First-principles data

Calculations on orthorhombic Nb3B4 (001) grown on cubic YNiBi (100) with r²SCAN+rVV10 yield a shortest distance across of 2.14 Å and an interface dipole of 0.531 eV.
With r²SCAN+rVV10, we obtain for hexagonal MoN (10-10) grown on rhombohedral NaErS2 (10-14) a shortest distance across of 2.38 Å and an interface dipole of 1.05 eV.
With r²SCAN+rVV10, we obtain for fcc Pt (111) grown on cubic C (111), coincidence cell 4 a shortest distance across of 2.09 Å.
Calculations on cubic ScAl3 (110) grown on cubic CdS (110) with r²SCAN+rVV10 yield a shortest distance across of 2.59 Å and an interface dipole of -0.979 eV.
Calculations on tetragonal HfSiS (001) grown on hexagonal SrTa4O11 (11-22) with r²SCAN+rVV10 yield a shortest distance across of 2.16 Å and an interface dipole of 0.305 eV.
Calculations on monoclinic MoO2 (100) grown on layered LiNbO2 (0001) with r²SCAN+rVV10 yield a shortest distance across of 2.01 Å and an interface dipole of 2.69 eV.
Calculations on hexagonal Co (0001) grown on trigonal CaO2H2 (0001) with r²SCAN+rVV10 yield a shortest distance across of 2.38 Å and an interface dipole of 1.16 eV.
Calculations on Pm-3m Pd3Sn(110) on I-42d ZnGeAs2(110) with r²SCAN+rVV10 yield a shortest distance across of 2.37 Å and an interface dipole of -0.446 eV.
Calculations on fcc Pd (110) grown on orthorhombic Sb2S3 (100) with r²SCAN+rVV10 yield a shortest distance across of 2.27 Å and an interface dipole of 0.143 eV.
With r²SCAN+rVV10, we obtain for cubic FeNi3 (110) grown on orthorhombic ScAlN2 (110) [wurtzite (10-10)] a shortest distance across of 1.91 Å and an interface dipole of 1.35 eV.
With r²SCAN+rVV10, we obtain for cubic LaRu2 (100) grown on hexagonal ZnO (11-20) a shortest distance across of 1.95 Å and an interface dipole of -1.51 eV.
With r²SCAN+rVV10, we obtain for I4/mcm Mo2B(101) on C2/c Bi2Se3O10(100) a shortest distance across of 1.39 Å and an interface dipole of -1.89 eV.